First-principles data

## BaCoPtAs2 [I-4m2, no. 119]
LDA results
remark: not the ground state; doubtful: it includes the strain energy of another functional's geometry
formation energy: -0.6 eV atom⁻¹